DFT results

Within r²SCAN, the (001) facet of tetragonal Mo$_{2}$TiSi in P4$_{2}$/mmc is found to have a workfunction of 3.7 eV.
Within r²SCAN, Nb2Fe3Cu in P63/mmc is found to have a formation energy per atom of 0.0 eV atom⁻¹.
Within PBEsol+DMFT at 600 K with a fixed double counting, paramagnetic, tetragonal PdNiCo$_{8}$ in P4/m (double counting: fixed, bands: pbesol, kelvin: 600) is found to have a DMFT gap in the paramagnetic phase of 0.0 eV, a ratio of the DMFT effective mass to the band mass of 3.82, a DMFT Sommerfeld coefficient per mole of formula units of 397.0 mJ/(mol K²), a maximum single-axis long-lived local moment of the paramagnetic phase from DMFT of 1.26 μB and a largest instantaneous local magnetic moment along one axis from DMFT of 1.76 μB.
Within PBEsol+DMFT at 600 K with a fixed double counting, paramagnetic, trigonal TiZr$_{2}$NaSe$_{6}$ in P$\bar{3}$1m (double counting: fixed, bands: pbesol, kelvin: 600) is found to have a DMFT gap in the paramagnetic phase of 0.0 eV, a ratio of the DMFT effective mass to the band mass of 1.54, a DMFT Sommerfeld coefficient per mole of formula units of 23.3 mJ/(mol K²), a maximum single-axis long-lived local moment of the paramagnetic phase from DMFT of 0.62 μB and a largest instantaneous local magnetic moment along one axis from DMFT of 1.53 μB.
Within r2SCAN+U, by a search for non-collinear orders, trigonal Rh$_{5}$InFe$_{6}$O$_{18}$ in P$\bar{3}$1m is found to have a net magnetic moment (non-collinear calculation) of 0.00 μB per formula unit.
Within r²SCAN, Ni2Pd5Cu4Au in Pmma is found to have a modulus of rigidity of 43 GPa and a Young modulus of 119 GPa.
rhombohedral Ta$_{3}$HfLaCa$_{3}$O$_{14}$ in R$\bar{3}$m was studied in r²SCAN, where its bulk modulus K equals 163 GPa.
The (100) facet of tetragonal ZnCr$_{3}$N in P$\bar{4}$m2 was studied in r²SCAN, where its γ$_{surf}$ equals 1.6 J/m^2.
FeB3 in P-6m2 was studied in r²SCAN, where its bulk modulus K equals 236 GPa.
Within LAK, hexagonal CaNaP in P$\bar{6}$2m is found to have a density ρ of 2.32 g/cm3 and a ΔE vs. competing phases of 48 meV atom⁻¹.
Within r²SCAN, triclinic MoIn$_{2}$O$_{3}$ in P1 is found to have a formation energy per atom of -1.5 eV atom⁻¹.
Cr2Se2S in C2/c was studied in r2SCAN+rVV10 (remark: the magnetic order is undecided), where its magnetic moment equals 0.0 Bohr magnetons per atom.
orthorhombic Bi$_{2}$Ni$_{4}$S in Cmcm was studied in r2SCAN+rVV10, where its volume per atom equals 18 Å³ per atom.
Within r2SCAN+U+rVV10, black dioptase (copper metasilicate) in R$\bar{3}$ is found to have a formation energy per atom of -2.1 eV atom⁻¹.
Within r²SCAN, ScMgNi5 in R-3m (remark: the magnetic order is undecided) is found to have a magnetic moment of 0.2 Bohr magnetons per atom.
hexagonal TiNi$_{2}$SiO$_{6}$ in P6$_{3}$22 was studied in r2SCAN+U, where its density ρ equals 4.87 g/cm3 and its ΔE vs. competing phases equals 179 meV atom⁻¹.
Within PET-MAD, harmonic, on a structure that the potential relaxed and DFT didn't, orthorhombic In$_{2}$Be$_{3}$O$_{4}$ in Cmm2 is found to have a lowest zone-center optical phonon frequency (MLIP, imaginary shown as negative) of 6 1/cm, an ω$_{max}$(Γ) (MLIP, no LO-TO splitting) of 1030 1/cm, a lowest phonon frequency at cell-doubling wavevectors from a machine-learning potential (negative if imaginary) of -30 1/cm, a MLIP minimum phonon frequency ω$_{min}$ (negative if imaginary, otherwise 0) of -30 1/cm and a highest phonon wavenumber calculated with a machine-learning force field of 1034 1/cm.
trigonal ordered SrMg$_{0.75}$Zn$_{1.25}$P$_{2}$ in P3m1 was studied in LAK, where its formation energy per atom equals -0.9 eV atom⁻¹.
monoclinic MoScSbO$_{6}$ in P2$_{1}$ was studied in r2SCAN+rVV10, where its formation energy per atom equals -2.4 eV atom⁻¹.
Within r²SCAN, TmB₁₂C₂ in Imma (remark: 4f moments left out) is found to have a magnetic moment of 0.0 Bohr magnetons per atom.
Within r²SCAN, Mg2ScNbO6 in R3 is found to have a density ρ of 4.28 g/cm3, a ΔE vs. competing phases of 21 meV atom⁻¹ and a cohesive energy E$_{c}$ of 6.29 eV atom⁻¹.
orthorhombic Cu$_{2}$AgSbO$_{4}$ in Amm2 was studied in r2SCAN+rVV10, where its formation energy per atom equals -0.9 eV atom⁻¹.
Within r²SCAN, orthorhombic InAuSrO$_{4}$ in Pnna is found to have a magnetic moment of 0.0 Bohr magnetons per atom.
The (112) facet of tetragonal OsMn$_{2}$Tc in P4/mmm was studied in r²SCAN, where its γ$_{surf}$ equals 2.7 J/m^2.